Computed values

Task: estimate the HSE06 result for a 2D form of CrSCl (parallel bilayer, Cl-on-Cl stacking).
Answer: largest spin moment on one atom 2.992 μB